Compound & System & Functional & Remark & Result \\
\hline
Al(CH3CH(CH2)CH3) adsorbed on Al-terminated γ-TiAl(110) & - & optB88-vdW//rev-vdW-DF2 & the same calculation in rev-vdW-DF2 missed its lab check & formation energy E$_{f}$ with respect to solid aluminum and gaseous CH$_{4}$ and H$_{2}$ 1.40 eV \\
NH2 adsorbed on Si-terminated C54-TiSi2(111) & - & RPBE//rev-vdW-DF2 & the same calculation in rev-vdW-DF2 missed its lab check & formation energy w.r.t. NH$_{3}$(g) + H$_{2}$(g) -0.32 eV \\
atomic Si adsorbed on Si-terminated tetragonal MoSi2(112) precovered with 4.8 Si per nm² & 1.24 nm² cell & r2SCAN+rVV10//rev-vdW-DF2 & the same calculation in rev-vdW-DF2 missed its lab check on clean surfaces; an adsorbed state may be short-lived & formation energy w.r.t. SiH$_{4}$(g) + H$_{2}$(g) -0.11 eV; ΔE$_{ads}$ relative to the clean surface (positive = weaker adsorption) -0.04 eV \\
O interstitial in 1:4:1 (In:Ga:Zn) amorphous In-Ga-Zn oxide & at a site where it rests at charge 0 as a peroxide ion, with O bonded to In at 2.19 Å, In at 2.19 Å, and O bonded to Ga at 1.87 Å, In at 2.27 Å, Fermi level at the conduction band minimum, against ½O2 & DD-PBE0 & a learned potential made the glass; not checked against measurements, and a related check on crystals missed; a single hole may be bound too weakly; one site in one model; includes a lasting rearrangement of the glass; a lower form of another sort isn't counted & energy required to form the defect in charge state -1 -1.06 eV \\
interstitial H near the interface of amorphous Al2O3 on amorphous In3GaZn2O8 & 0.2 Å into the amorphous Al2O3 from interface 2, bonded to 1 O at charge +1, bonded to 1 Ga at charge -1, Fermi level at the VBM of amorphous In3GaZn2O8, against H2 molecules & HISS & one site in one model; its depth differs with its charge; not checked against measurements & formation energy of the +1 charge state -3.78 eV \\
substitutional F at the O site in amorphous InGaZnO$_{4}$ & at an O site originally bonded to Zn at 1.97 Å, Ga at 2.01 Å, In at 2.11 Å, In at 2.54 Å, Fermi level at the conduction band minimum, against ½F2 and ½O2 & HISS & a learned potential made the glass; not checked against measurements; one site in one model; includes a lasting rearrangement of the glass; a lower form of another sort isn't counted & energy required to form the defect in charge state -1 0.24 eV \\
CH$_{3}$C(O)NC on Ru(10$\bar{1}$5) & - & optB88-vdW//rev-vdW-DF2 & the same calculation in rev-vdW-DF2 missed its lab check & ΔE$_{form}$ (ref. CH$_{4}$(g), NH$_{3}$(g), H$_{2}$O(g), H$_{2}$(g)) 2.50 eV \\
NiOCp adsorbed on Ni(111) & - & optB88-vdW//rev-vdW-DF2 & the same calculation in rev-vdW-DF2 missed its lab check & reaction energy to form it from solid nickel and gaseous CH$_{4}$, H$_{2}$O and H$_{2}$ 5.17 eV \\
BF$_{2}$ adsorbed on Mo(321) already carrying 23.4 B adatoms per square nanometre & 1.11 nm² cell & RPBE//rev-vdW-DF2 & the same calculation in rev-vdW-DF2 missed its lab check on clean surfaces; the layer has a lower arrangement that the search missed & ΔE$_{f}$ (vs. HF(g), BH$_{3}$(g), H$_{2}$(g)) -3.15 eV; ΔE$_{ads}$ relative to the clean surface (positive = weaker adsorption) -0.39 eV \\
CH3N(CH2)CH3 adsorbed on Ni-terminated δ-Ni2Si(100) (axes b < a < c) & - & rev-vdW-DF2 & this method missed its lab check & ΔE$_{f}$ (vs. CH$_{4}$(g), NH$_{3}$(g), H$_{2}$(g)) 1.88 eV \\
O interstitial in 1:1:4 (In:Ga:Zn) amorphous In-Ga-Zn oxide & at a site where it rests at charge 0 as a peroxide ion, with O bonded to Zn at 1.94 Å, Zn at 1.94 Å, In at 2.54 Å, and O bonded to In at 2.12 Å, Zn at 2.21 Å, Fermi level at the conduction band minimum, against ½O2 & r²SCAN & a learned potential made the glass; not checked against measurements, and a related check on crystals missed; a single hole may be bound too weakly; one site in one model; a lower form of another sort isn't counted & energy required to form the defect in charge state -1 0.21 eV \\
chlorine incorporated in place of oxygen in an amorphous oxide of In, Ga and Zn in the atomic ratio 3:1:1 & at an O site originally bonded to Zn at 2.07 Å, In at 2.12 Å, In at 2.16 Å, In at 2.22 Å, Fermi level at the conduction band minimum, against ½Cl2 and ½O2 & HISS & a learned potential made the glass; not checked against measurements; one site in one model & energy required to form the defect in charge state +1 2.62 eV \\
F-for-O substitution in amorphous In-Zn oxide with 1 In to every 1 Zn & at an O site originally bonded to Zn at 1.96 Å, In at 2.09 Å, In at 2.14 Å, Zn at 2.22 Å, Fermi level at the conduction band minimum, against ½F2 and ½O2 & HISS & a learned potential made the glass; not checked against measurements; one site in one model & energy required to form the defect in charge state +1 -1.21 eV \\
Ta(CH$_{3}$)$_{2}$_ad on N-term. ε-TaN(10$\bar{1}$1) & - & rev-vdW-DF2 & this method missed its lab check & formation energy E$_{f}$ with respect to solid tantalum and gaseous CH$_{4}$ and H$_{2}$ 0.42 eV \\
iPr-amd adsorbed on Al/Ni-terminated NiAl(110) & iPr-amd: N,N'-diisopropylacetamidinate & optB88-vdW//rev-vdW-DF2 & the same calculation in rev-vdW-DF2 missed its lab check & ΔE$_{f}$ (vs. CH$_{4}$(g), NH$_{3}$(g), H$_{2}$(g)) 5.15 eV \\
Pt(CH3)3Cp adsorbed on Si-terminated PtSi(011) (axes b < a < c) & - & rev-vdW-DF2 & this method missed its lab check & formation energy (against Pt(CH3)3Cp(g)) -0.83 eV; formation energy E$_{f}$ with respect to solid platinum and gaseous CH$_{4}$ and H$_{2}$ 8.51 eV \\
IrOCp adsorbed on Ir(111) & - & r2SCAN+rVV10//rev-vdW-DF2 & the same calculation in rev-vdW-DF2 missed its lab check & reaction energy to form it from solid iridium and gaseous CH$_{4}$, H$_{2}$O and H$_{2}$ 6.07 eV \\
Sc(CH$_{3}$C(CH$_{2}$)CH$_{3}$)Br$_{2}$ adsorbed on Al$_{3}$Sc(111) terminated by both Al and Sc atoms & - & RPBE//rev-vdW-DF2 & the same calculation in rev-vdW-DF2 missed its lab check & reaction energy to form it from solid scandium and gaseous HBr, CH$_{4}$ and H$_{2}$ -0.92 eV \\
interstitial H near the interface of nitrided SiO2 on 4H-SiC(11-20) & 1.5 Å into the amorphous SiO2 from interface 2, bonded to 1 N at charge +1, bonded to 1 Si at charge -1, Fermi level at the VBM of 4H-SiC, against H2 molecules & HSE06 & one site in one model; its depth differs with its charge; not checked against measurements & formation energy of the +1 charge state -1.45 eV \\
N-for-O substitution in amorphous In-Ga oxide with 1 In to every 1 Ga & at an O site originally bonded to Ga at 1.98 Å, Ga at 2.04 Å, In at 2.16 Å, In at 2.54 Å, Fermi level at the conduction band minimum, against ½N2 and ½O2 & r²SCAN & a learned potential made the glass; not checked against measurements, and a related check on crystals missed; a single hole may be bound too weakly; one site in one model & energy required to form the defect in charge state 0 4.73 eV \\
CC(C)NH$_{2}$ on Co(0001) & - & RPBE//rev-vdW-DF2 & the same calculation in rev-vdW-DF2 missed its lab check & ΔE$_{f}$ (vs. CH$_{4}$(g), NH$_{3}$(g), H$_{2}$(g)) 5.70 eV \\
atomic O adsorbed on Rh(211) precovered with 1.7 hfac per nm² & 1.78 nm² cell, hfac: hexafluoroacetylacetonate & RPBE//rev-vdW-DF2 & the same calculation in rev-vdW-DF2 missed its lab check on clean surfaces; the search may have missed a lower arrangement of the layer & formation energy w.r.t. H$_{2}$O(g) + H$_{2}$(g) 0.39 eV \\
SiFCH$_{3}$ adsorbate on a Ni/Si-terminated NiSi(010) slab (bulk axes b < a < c) & - & r2SCAN+rVV10//rev-vdW-DF2 & the same calculation in rev-vdW-DF2 missed its lab check & ΔE$_{form}$ (ref. CH$_{4}$(g), SiH$_{4}$(g), HF(g), H$_{2}$(g)) -2.16 eV \\
CH$_{3}$CH(O)CHN(CH$_{2}$)CH$_{2}$/NiSi$_{2}$(111) (Si-terminated) & - & rev-vdW-DF2 & this method missed its lab check & ΔE$_{form}$ (ref. CH$_{4}$(g), NH$_{3}$(g), H$_{2}$O(g), H$_{2}$(g)) 3.82 eV \\